## N<sub>2</sub> adsorbed on the mixed aluminum/cobalt-terminated (110) face of CoAl already covered with 5.5 Al(CH<sub>3</sub>) species per square nanometer, A = 0.91 nm²
r2SCAN+rVV10//rev-vdW-DF2 results
remark: the same calculation in rev-vdW-DF2 missed its lab check on clean surfaces; the slab's lower magnetic state isn't used
adsorption energy (negative if bound): -1.08 eV
change in adsorption energy from the clean surface (positive if weaker): -0.02 eV

## Hhfac (enol tautomer)/clean MgO(100), molecular adsorption, coverage 0.71 nm⁻²
RPBE-D3//r2SCAN+rVV10 results
remark: not checked against measurements; at best metastable, as a reacted form is lower in r2SCAN+rVV10; a bond of the surface opens
adsorption energy (negative if bound): -0.88 eV

## Ir(CH<sub>2</sub>CHCH<sub>2</sub>)<sub>3</sub>* on NH-precovered Ir(111), 5.6 NH nm⁻², A = 1.61 nm²
RPBE//rev-vdW-DF2 results
remark: the same calculation in rev-vdW-DF2 missed its lab check on clean surfaces; the layer has a lower arrangement that the search missed; the search may have missed a lower arrangement of the layer
adsorption energy (negative if bound): 0.35 eV

## CH<sub>3</sub>CH<sub>2</sub>OH* on (CH<sub>3</sub>)<sub>3</sub>CN-precovered Mo(110), 2.9 (CH<sub>3</sub>)<sub>3</sub>CN nm⁻², A = 1.75 nm²
optB88-vdW//rev-vdW-DF2 results
remark: the same calculation in rev-vdW-DF2 missed its lab check on clean surfaces
adsorption energy (negative if bound): -0.72 eV

## RhCl(CO)<sub>2</sub>* on C<sub>2</sub>H<sub>5</sub>-precovered Rh(111), 5.0 C<sub>2</sub>H<sub>5</sub> nm⁻², A = 1.01 nm²
optB88-vdW//rev-vdW-DF2 results
remark: the same calculation in rev-vdW-DF2 missed its lab check on clean surfaces; the layer rearranges into a higher form than its reference, and a lower one may exist
adsorption energy (negative if bound): -2.25 eV
change in adsorption energy from the clean surface (positive if weaker): 1.29 eV

## SiH<sub>3</sub>(NiPr<sub>2</sub>) adsorbed at aminated monoclinic HfO<sub>2</sub>(001) (bridging NH<sub>2</sub>: 3.8 nm⁻², bridging OH: 3.8 nm⁻²), molecular adsorption, coverage 0.95 nm⁻²
HSE06-D3//r2SCAN+rVV10 results
remark: not checked against measurements; the surface is metastable, as it has a lower form
adsorption energy (negative if bound): -0.88 eV

## SiMe2(NMe2)2 adsorbed on bare In0.5Ga0.5As(110), molecular adsorption, coverage 0.69 nm⁻²
r2SCAN+rVV10 results
remark: this method missed its lab check; the alloy is an ordered stand-in
adsorption energy (negative if bound): -1.21 eV

## CH3 adsorbed on Al-terminated γ-TiAl(110) precovered with 15.3 Al per nm², A = 1.37 nm²
rev-vdW-DF2 results
remark: this method missed its lab check on clean surfaces
adsorption energy (negative if bound): -2.65 eV
change in adsorption energy from the clean surface (positive if weaker): -0.78 eV

## SiH<sub>2</sub>Cl<sub>2</sub> adsorbed on OH-terminated Si(111), with one OH on each top Si atom, molecular adsorption, coverage 0.87 nm⁻²
RPBE-D3//r2SCAN+rVV10 results
remark: not checked against measurements; an idealized termination
adsorption energy (negative if bound): -0.28 eV

## Ni(tmeda)Cl2 adsorbed on Al/Ni-terminated NiAl(110) precovered with 5.5 C2H5 per nm², 1.64 nm² cell, tmeda: tetramethylethylenediamine
RPBE//rev-vdW-DF2 results
remark: the same calculation in rev-vdW-DF2 missed its lab check on clean surfaces; the layer has a lower arrangement that the search missed; the search may have missed a lower arrangement of the layer; may be bound too weakly, as this method favours another spin
adsorption energy (negative if bound): 1.48 eV
change in adsorption energy from the clean surface (positive if weaker): 1.56 eV

## CH<sub>3</sub>NCH<sub>2</sub> on Si-terminated Mo<sub>3</sub>Si(110) with 8.9 C atoms per nm² preadsorbed, A = 1.35 nm²
r2SCAN+rVV10//rev-vdW-DF2 results
remark: the same calculation in rev-vdW-DF2 missed its lab check on clean surfaces; the surface itself rearranges; may include a further rebuilding of the surface
adsorption energy (negative if bound): -1.61 eV
change in adsorption energy from the clean surface (positive if weaker): 0.13 eV

## Si2H6 adsorbed on Ni/Si-terminated NiSi(111) precovered with 1.9 Me-amd per nm², 1.54 nm² cell, Me-amd: N,N'-dimethylacetamidinate
rev-vdW-DF2 results
remark: this method missed its lab check on clean surfaces; an adsorbed state may be short-lived; the search may have missed a lower arrangement of the layer
adsorption energy (negative if bound): -0.48 eV

## Ru(Me-amd)2(CO)2 adsorbed on Ru(0001) precovered with 4.4 C2H5 per nm², 1.59 nm² cell, Me-amd: N,N'-dimethylacetamidinate
optB88-vdW//rev-vdW-DF2 results
remark: the same calculation in rev-vdW-DF2 missed its lab check on clean surfaces; the layer rearranges into a higher form than its reference, and a lower one may exist; the search may have missed a lower arrangement of the layer
adsorption energy (negative if bound): -2.20 eV

## AlI<sub>3</sub> on iodine-covered, Al-terminated θ-CuAl<sub>2</sub>(001) (I coverage 6.8 nm⁻²), A = 1.46 nm²
RPBE//rev-vdW-DF2 results
remark: the same calculation in rev-vdW-DF2 missed its lab check on clean surfaces; the surface itself rearranges
adsorption energy (negative if bound): 0.28 eV

## WF6 adsorbed on bare monoclinic WO3(001), coverage 0.92 per nm², intact
RPBE-D3//r2SCAN+rVV10 results
remark: not checked against measurements
adsorption energy (negative if bound): -0.49 eV

## Ti(NMe2)4 adsorbed on bare θ-TaN(0001), ending in Ta, molecular adsorption, coverage 1.12 nm⁻²
r2SCAN+rVV10 results
remark: this method missed its lab check; the program warned about an electronic state; the surface is metastable, as it has a lower form; at best metastable, as a reacted form is lower in r2SCAN+rVV10
adsorption energy (negative if bound): -3.83 eV

## Me2Si(NMe2)2 on the clean Cu(100) surface, molecular adsorption, coverage 0.99 nm⁻²
vdW-DF2 results
remark: the same calculation in r2SCAN+rVV10 missed its lab check
adsorption energy (negative if bound): -0.63 eV

## atomic Br adsorbed on Sc/Si-terminated ScSi(010) (axes c < a < b)
rev-vdW-DF2 results
remark: this method missed its lab check
adsorption energy (negative if bound): -4.36 eV
formation energy (against HBr(g) and H2(g)): -2.68 eV

## GeH4 adsorbed on fluorinated bixbyite Y2O3(111), with 3.1 bridging F per nm², coverage 0.52 per nm², intact
HSE06-D3//r2SCAN+rVV10 results
remark: not checked against measurements
adsorption energy (negative if bound): -0.57 eV

## Al(N(CH3)2)3 adsorbed on Al-terminated RuAl(100) precovered with 1.9 acac per nm², 1.61 nm² cell, acac: acetylacetonate
RPBE//rev-vdW-DF2 results
remark: the same calculation in rev-vdW-DF2 missed its lab check on clean surfaces
adsorption energy (negative if bound): 0.49 eV
change in adsorption energy from the clean surface (positive if weaker): 1.64 eV

## Co(acac)3 adsorbed on Si-terminated CoSi2(111) precovered with 5.4 Cl per nm², 1.49 nm² cell, acac: acetylacetonate
RPBE//rev-vdW-DF2 results
remark: the same calculation in rev-vdW-DF2 missed its lab check on clean surfaces
adsorption energy (negative if bound): 2.11 eV
change in adsorption energy from the clean surface (positive if weaker): 0.58 eV

## I* on Si-terminated NiSi<sub>2</sub>(111) with Cl preadsorbed at a coverage of 7.8 nm⁻², A = 1.15 nm²
rev-vdW-DF2 results
remark: this method missed its lab check on clean surfaces; the surface itself rearranges; the layer rearranges into a higher form than its reference, and a lower one may exist
adsorption energy (negative if bound): -1.03 eV
change in adsorption energy from the clean surface (positive if weaker): 1.48 eV

## Hf(NMe2)4 adsorbed on hydroxylated monoclinic ZrO2(001), with 7.5 bridging OH per nm², coverage 0.93 per nm², intact
HSE06-D3//r2SCAN+rVV10 results
remark: not checked against measurements; at best metastable, as a reacted form is lower in r2SCAN+rVV10
adsorption energy (negative if bound): -2.41 eV

## CO adsorbed on Si-terminated ZrSi<sub>2</sub>(021) (c < a < b)
optB88-vdW//rev-vdW-DF2 results
remark: the same calculation in rev-vdW-DF2 missed its lab check
adsorption energy (negative if bound): -1.12 eV
formation energy (against CH4(g), H2O(g) and H2(g)): 1.52 eV